Simulation summary

When orthorhombic CaCuGa2Si (#44) is calculated with PET-OMat-S (machine-learned potential), the Voigt–Reuss–Hill shear modulus is 34.11 GPa, the Young's modulus E in the Hill approximation is 87.86 GPa, the ν_H is 0.288, the v_L (polycrystal) is 4.792 km/s, the polycrystalline transverse sound velocity is 2.615 km/s and the elastic-constant Debye temperature T_D is 331.0 K.
We ran B3PW91 on tetragonal ordered BaS0.5Se0.5 (#123) and found that its computed band gap is 3.37 eV.